When CuAlCr4S8 (F-43m) (at 6 GPa) is calculated with TASK, the magnetic moment is 0.86 μB per atom. When half-Heusler YNiBi (F-43m) (+3% biaxial strain in the (001) plane) is calculated with PET-OMAD-S (machine-learned potential), the lowest optical phonon at the zone centre (negative if imaginary) is 128.5 cm⁻¹. When AuInSe2 (P3m1) is calculated with MACE-MPA-0 (machine-learned potential), the elastic constant C44 is 0.66 GPa. When ordered Zr0.5Hf0.5O2 (P21/c, monoclinic) (at the lattice parameters of ZrTiO4) is calculated with GGA-PBEsol (remark: doubtful), the hole mass (harmonic mean over directions) is 3.237 m_e.